{"compound": "orthorhombic TiPd3Al", "space_group": "Cmcm", "method": "DFT-r2SCAN", "volume per atom [Å³/atom]": 14.8}